First-principles data

tetragonal Zr2PtCo3Ge4 (zirconium platinum cobalt germanide) (space group P-4m2, #115) | HSE06 hybrid DFT | density of states within about 0.4 eV of the Fermi energy: 0.314 states/eV per atom
CuAsSe (space group Pnma) | DFT (PBEsol) | density of states within about 0.4 eV of the Fermi energy: 0.160 states/eV per atom
rhombohedral intermetallic Mg4Co2Zn3Cd3 (space group R-3m, #166), 1:1 superlattice | r2SCAN meta-GGA | density of states within about 0.4 eV of the Fermi energy: 0.432 states/eV per atom | electron spin polarization in an energy window around EF: -46.72 % | maximum spin magnetic moment on a single atom: 1.770 μB
TiNb (space group P-6m2), 3 + 3 superlattice | r2SCAN meta-GGA | density of states within about 0.4 eV of the Fermi energy: 1.314 states/eV per atom
monoclinic Nb2Te2S (space group C2/m, #12) | r2SCAN meta-GGA | density of states within about 0.4 eV of the Fermi energy: 0.335 states/eV per atom
orthorhombic intermetallic VPdPt (space group Pmmm, #47), 1:1 superlattice | HSEsol+SOC | density of states within about 0.4 eV of the Fermi energy: 0.530 states/eV per atom
cubic intermetallic Ti6NiPt (space group F4132, #210), 2:2 superlattice | v2-sregTM | density of states within about 0.4 eV of the Fermi energy: 1.298 states/eV per atom
orthorhombic intermetallic MoPdPt (space group Cmmm, #65), 1:1 superlattice | optB88-vdW | density of states within about 0.4 eV of the Fermi energy: 0.797 states/eV per atom
orthorhombic Zr3GaN (zirconium gallium nitride) (space group Cmcm, #63) | DFT-LDA | density of states within about 0.4 eV of the Fermi energy: 0.624 states/eV per atom
CaPd2SnSi (space group I4mm) | HSE06 hybrid DFT | density of states within about 0.4 eV of the Fermi energy: 0.410 states/eV per atom
trigonal intermetallic Au4In4SnBi (space group P3m1, #156), 2:2 superlattice | r2SCAN meta-GGA (remark: doubtful: differences from other cells or methods may come from unequal k-meshes, smearings or other settings) | density of states within about 0.4 eV of the Fermi energy: 0.416 states/eV per atom
BaAg2As2 (space group I4/mmm) | HSE06 hybrid DFT | density of states within about 0.4 eV of the Fermi energy: 0.256 states/eV per atom